Simulation summary

We ran DD-PBE0 on r2SCAN geometries on interstitial Ir in amorphous GeS2 (mean over cells' lowest sites) (remark: not checked against measurements; a learned potential made the glass; the guest binds to a flaw of the glass in some cells) and found that its transition level ε(0/+) measured from the VBM is 1.05 eV and its transition level ε(-/0) measured from the VBM is 1.25 eV.
When an adjacent Nb-on-W and Cl-on-S substitution pair in suspended monolayer 2H-WS2 is calculated with HSE06 (remark: such values missed their lab check), the transition level ε(-/0) measured from the VBM is 2.51 eV, the transition level ε(-/0) measured down from the CBM is -0.15 eV and the (0/-1) charge transition level relative to the vacuum level is -3.61 eV.
When a zirconium–oxygen defect pair (Zr_Si–O_i) in alpha-quartz SiO2 (in its lowest form at each charge) is calculated with r2SCAN (remark: not checked against measurements), the transition level ε(2-/-) measured from the VBM is 3.35 eV.
When a magnesium–vacancy defect pair (Mg_B–V_N) in cubic BN (in its lowest form at each charge) is calculated with r2SCAN (remark: not checked against measurements), the transition level ε(0/+) measured from the VBM is 0.52 eV, the pressure coefficient of the energy separation from the VBM up to the (+1/0) level is -11 meV/GPa and the pressure coefficient of the (+1/0) transition level relative to the conduction band, as depth below the CBM is 15 meV/GPa.
We ran HISS on interstitial O in beta-Ga2O3 (C2/m) (net spin 1 μB at charge -1 and 0 μB at charge -2, in a metastable form at charge -2) (remark: one charge is never the lowest (negative U); this method missed its lab check) and found that its transition level ε(2-/-) measured from the VBM is 3.68 eV and its transition level ε(2-/-) measured down from the CBM is 1.71 eV.
When an isolated Mg atom dissolved in a-SiOC (9% C, no H) (mean over cells' lowest sites) is calculated with DD-PBE0 on r2SCAN geometries (remark: not checked against measurements; the glass is a bond-switching model; a charge between them is left out, as it didn't stay on the guest), the transition level ε(0/2+) measured from the VBM is 4.10 eV.
When the nickel interstitial in quartz-type GeO2 is calculated with HSE06 (remark: a lower state may be missing; less sure for a partly filled d or f shell; the host's gap may be too narrow; this method missed its lab check), the transition level ε(+/2+) measured from the VBM is 3.07 eV, the transition level ε(+/2+) measured down from the CBM is 2.52 eV, the transition level ε(0/+) measured from the VBM is 5.22 eV and the transition level ε(0/+) measured down from the CBM is 0.36 eV.
We ran r2SCAN on an arsenic–hydrogen defect pair (As_Si–H_i) in 4H-SiC (on the quasi-cubic site of Si, net spin 1 μB at charge +1 and 0 μB at charge 0, in a metastable form at charge +1) (remark: one charge is never the lowest (negative U); this method missed its lab check) and found that its transition level ε(0/+) measured from the VBM is 0.30 eV and its transition level ε(0/+) measured down from the CBM is 2.31 eV.
We ran G₀W₀@r2SCAN + r2SCAN relaxation energies on substitutional calcium on the silicon site in zircon-type ZrSiO4 (remark: a charge may not be stable; the host's gap may be too narrow; the carriers probably lie mostly on the host's atoms; not converged with the cell's size; not checked against measurements) and found that its transition level ε(2+/3+) measured from the VBM is 0.56 eV and its transition level ε(+/2+) measured from the VBM is 1.49 eV.
We ran DD-RSH-CAM on substitutional iron on the yttrium site in trigonal YOF (remark: less sure for a partly filled d or f shell; the host's gap may be too wide; this method missed its lab check) and found that its transition level ε(-/0) measured from the VBM is 5.10 eV, its transition level ε(-/0) measured down from the CBM is 3.43 eV, its transition level ε(2-/-) measured from the VBM is 7.63 eV and its transition level ε(2-/-) measured down from the CBM is 0.90 eV.
We ran DD-r2SCAN on a carbon–vacancy defect pair (C_Si–V_N) in beta-Si3N4 (P63/m, no. 176) (on the N site with 3 Si neighbours at a mean 1.73 Å, net spin 1 μB at charge 0 and 0 μB at charge -1, in a metastable form at charge -1) and found that its transition level ε(-/0) measured from the VBM is 4.73 eV and its transition level ε(-/0) measured down from the CBM is 2.22 eV.
When Cu on Si's site in Si2CN4 (Aea2) is calculated with G₀W₀@r2SCAN + r2SCAN relaxation energies (remark: less sure for a partly filled d or f shell; the host's gap may be too narrow; not converged with the cell's size; not checked against measurements), the transition level ε(+/2+) measured from the VBM is 1.17 eV.
We ran r2SCAN on substitutional chromium on the indium site in InP (net spin 3 μB at charge 0 and 4 μB at charge -1) (remark: this method missed its lab check) and found that its transition level ε(-/0) measured from the VBM is 0.85 eV and its transition level ε(-/0) measured down from the CBM is 0.18 eV. Experimentally, InP (F-43m) has a defect level above the valence band of 0.96 eV (for Cr, acceptor) and a defect level below the conduction band of 0.4 eV (for Cr, deep acceptor, approximate).
We ran G₀W₀@r2SCAN + r2SCAN relaxation energies on substitutional iridium on the aluminum site in monoclinic ordered Sc0.125Al0.875N (Cm, no. 8) (an ordered alloy, on the 2a site with 4 N neighbours at a mean 1.91 Å) (remark: spin-orbit coupling matters here, and is left out; less sure for a partly filled d or f shell; a charge may not be stable; an unsure finite-size correction; the carriers may be the host's own; the host's gap may be too narrow; not converged with the cell's size; not checked against measurements) and found that its transition level ε(2+/3+) measured from the VBM is 0.09 eV.
When Mg on Hf's site next to Ti on Hf's site in HfO2 (Pca21) (in its lowest form at each charge) is calculated with DD-r2SCAN (remark: the pair may not be bound; its two charges lie on unlike sites or axes; not checked against measurements), the transition level ε(3-/2-) measured from the VBM is 4.55 eV, the pressure coefficient of the energy separation from the VBM up to the (-2/-3) level is 29 meV/GPa and the pressure coefficient of the (-2/-3) transition level relative to the conduction band, as depth below the CBM is -18 meV/GPa.
We ran HSE06 on interstitial Zr inside the layer in free-standing monolayer ZrNCl (β) (remark: the same atoms are lower as another defect; a charge is only barely stable; such values missed their lab check) and found that its transition level ε(0/+) measured from the VBM is 1.92 eV, its transition level ε(0/+) measured down from the CBM is 0.97 eV and its (+1/0) charge transition level relative to the vacuum level is -5.51 eV.
We ran HSE06 on r2SCAN geometries on an extra Co atom in amorphous sp²-bonded BN (mean over cells' lowest sites) (remark: not checked against measurements; the glass is a bond-switching model; charge or spin leaves the guest in some cells) and found that its transition level ε(+/2+) measured from the VBM is 1.39 eV.
We ran HSE06 on a chlorine–germanium defect pair (Cl_O–Ge_Al) in sapphire (Al2O3) (in its lowest form at each charge) (remark: not checked against measurements) and found that its transition level ε(2-/-) measured from the VBM is 7.54 eV, its pressure coefficient of the energy separation from the VBM up to the (-1/-2) level is 34 meV/GPa and its pressure coefficient of the (-1/-2) transition level relative to the conduction band, as depth below the CBM is 18 meV/GPa.
When Ti on Al's site next to Zn on Al's site in wurtzite AlN (P63mc) (in its lowest form at each charge) is calculated with r2SCAN (remark: not checked against measurements), the transition level ε(0/+) measured from the VBM is 0.08 eV, the pressure coefficient of the energy separation from the VBM up to the (+1/0) level is 0 meV/GPa and the pressure coefficient of the (+1/0) transition level relative to the conduction band, as depth below the CBM is 42 meV/GPa.
We ran HSEsol on an aluminum–tantalum defect pair (Al_Sn–Ta_Sn) in rutile SnO2 (in its lowest form at each charge) (remark: not checked against measurements) and found that its transition level ε(0/+) measured from the VBM is 0.30 eV, its pressure coefficient of the energy separation from the VBM up to the (+1/0) level is -6 meV/GPa and its pressure coefficient of the (+1/0) transition level relative to the conduction band, as depth below the CBM is 59 meV/GPa.
When substitutional vanadium on the zinc site in ZnO (net spin 1 μB at charge +2 and 2 μB at charge +1) is calculated with r2SCAN (remark: this method missed its lab check), the transition level ε(+/2+) measured from the VBM is 0.81 eV and the transition level ε(+/2+) measured down from the CBM is 0.44 eV.
We ran G₀W₀@r2SCAN + r2SCAN relaxation energies on substitutional nickel on the tin site in ordered inverse spinel Zn2SnO4 (P4122, no. 91) (remark: less sure for a partly filled d or f shell; the host's gap may be too narrow; not converged with the cell's size; not checked against measurements) and found that its transition level ε(-/0) measured from the VBM is 2.46 eV.
We ran HSE06 on lithium adatom on free-standing single-layer 1T-HfS2 (remark: a shallow level, mostly set by the cell's size; depends on the cell's size; such values missed their lab check) and found that its transition level ε(0/+) measured from the VBM is 1.92 eV, its transition level ε(0/+) measured down from the CBM is 0.27 eV and its (+1/0) charge transition level relative to the vacuum level is -5.14 eV.
We ran HSE06 on substitutional indium on the lanthanum site in rhombohedral perovskite LaAlO3 (remark: r2SCAN misplaces the host's 4f levels; the host's gap may be too narrow) and found that its transition level ε(2-/0) measured from the VBM is 3.56 eV and its transition level ε(2-/0) measured down from the CBM is 1.92 eV.